Computed values

formula, space group, system, functional, result, experimental value
B1 indium nitride, -, "biaxial ε_∥ = +2.4%, (001) plane", GFN1-xTB (tight binding), "E_strain 15.86 meV atom⁻¹; average in-plane normal stress (+ tensile, − compressive) 6.701 GPa", -
orthorhombic BaBiO2Cl, "Cmcm, orthorhombic", -, DFT (PBEsol), average volume per atom 21.6 Å³ per atom, -
B3 aluminum arsenide, -, at p = 6 GPa, HSE06@PBE, calculated smallest valence-to-conduction band gap at the same k-point 3.208 eV, "AlAs (F-43m) at ambient pressure: smallest direct gap 3.1 eV (0 K, at zone centre)"
zirconium ditelluride (ZrTe2), -, ultrathin sheet, CHGNet 0.3.0 (machine-learned potential), lowest ω_opt(Γ) (< 0 if imaginary) 69.92 cm^-1, -